Ba₂Nb₆O₁₅(TeO₃)₂ (C2/m); DFT (r2SCAN); band gap pressure coefficient 15.8 meV/GPa; calculated volumetric deformation potential of the energy gap -2.02 eV; calculated logarithmic volume derivative of the minimum direct bandgap -2.77 eV; bulk modulus B 128 GPa
barium silver nitride (Ba₂AgN) (R3m); r2SCAN+rVV10; band gap pressure coefficient 10.9 meV/GPa; calculated volumetric deformation potential of the energy gap -0.37 eV; calculated logarithmic volume derivative of the minimum direct bandgap 1.63 eV; bulk modulus B 34.3 GPa
cesium gold sulfide (Cs₃AuS₂) (R-3c); r2SCAN+rVV10; band gap pressure coefficient 135 meV/GPa; calculated volumetric deformation potential of the energy gap -2.63 eV; calculated logarithmic volume derivative of the minimum direct bandgap -2.63 eV; bulk modulus B 19.4 GPa
Ba₄Mn₃O₇(BO₃) (Amm2); r2SCAN+U; band gap pressure coefficient 19.7 meV/GPa; calculated volumetric deformation potential of the energy gap -2.29 eV; calculated logarithmic volume derivative of the minimum direct bandgap -2.77 eV; logarithmic volume derivative of the magnetic moment 0.20; bulk modulus B 116 GPa
nickel palladium fluoride (Ni₂PdF₆) (P-31m); r2SCAN+U; band gap pressure coefficient -2.7 meV/GPa; calculated volumetric deformation potential of the energy gap 0.28 eV; calculated logarithmic volume derivative of the minimum direct bandgap -2.00 eV; logarithmic volume derivative of the magnetic moment 0.04; bulk modulus B 102 GPa
InGeWO₆ (P4₂nm); r2SCAN+U; band gap pressure coefficient 4.7 meV/GPa; calculated volumetric deformation potential of the energy gap -1.09 eV; calculated logarithmic volume derivative of the minimum direct bandgap -0.90 eV; logarithmic volume derivative of the magnetic moment 0.29; bulk modulus B 235 GPa
CaC2-type BaC₂; DFT (r2SCAN); band gap pressure coefficient -70.3 meV/GPa; calculated volumetric deformation potential of the energy gap 3.03 eV; calculated logarithmic volume derivative of the minimum direct bandgap 1.80 eV; bulk modulus B 43.2 GPa
ordered In₀.₅GaAl₀.₅O₃ (C2/c); DFT (r2SCAN); band gap pressure coefficient 32.8 meV/GPa; calculated volumetric deformation potential of the energy gap -5.87 eV; calculated logarithmic volume derivative of the minimum direct bandgap -5.97 eV; bulk modulus B 179 GPa
manganese tin sulfide (Mn₂SnS₆) (C2/m); r2SCAN+rVV10; band gap pressure coefficient -150 meV/GPa; calculated volumetric deformation potential of the energy gap 4.01 eV; calculated logarithmic volume derivative of the minimum direct bandgap 4.82 eV; logarithmic volume derivative of the magnetic moment 0.25; bulk modulus B 26.8 GPa
potassium nickel protactinium sulfide (KNiPaS₃) (Cmcm); DFT (r2SCAN); band gap pressure coefficient 17.2 meV/GPa; calculated volumetric deformation potential of the energy gap -0.64 eV; calculated logarithmic volume derivative of the minimum direct bandgap -0.20 eV; bulk modulus B 37.2 GPa
KB5O6(OH)4·2H2O (Aea2); r2SCAN+rVV10; band gap pressure coefficient 125 meV/GPa; calculated volumetric deformation potential of the energy gap -3.45 eV; calculated logarithmic volume derivative of the minimum direct bandgap -3.45 eV; bulk modulus B 27.7 GPa
Mg₃FeSi₂O₈ (P2₁/c); r2SCAN+U; band gap pressure coefficient -2.0 meV/GPa; calculated volumetric deformation potential of the energy gap 0.26 eV; calculated logarithmic volume derivative of the minimum direct bandgap 0.25 eV; logarithmic volume derivative of the magnetic moment 0.00; bulk modulus B 132 GPa [experiment: Mg1.50Fe0.50SiO4 (alloy, wadsleyite, Imma): bulk modulus = 173 GPa (298 K)]